ordered Cd0.5Zn0.5Se0.25Te0.75 [R3m] | Stillinger-Weber (force field) | volume per atom 30 Å³/atom
ScIrCoIn [F-43m] | optB86b-vdW | formation energy from the elements -0.5 eV atom⁻¹
InSiCN [P3m1] | DFT (LDA) | hole eff. mass (directional harmonic avg.) 0.572 m₀ | isotropic shear modulus μ (Hill approximation) 104.3 GPa | Young's modulus (Voigt–Reuss–Hill average) 263.3 GPa | C11 329.2 GPa | C12 104.9 GPa
Mg5GaSn [P4/mmm] | PET-OMAD-S (machine-learned potential) | C44 17.06 GPa | Poisson's ratio (Voigt–Reuss–Hill average) 0.327 | isotropic aggregate V_P 4.334 km s⁻¹ | polycrystalline shear wave velocity 2.197 km s⁻¹ | elastic-constant Debye temperature T_D 262.0 K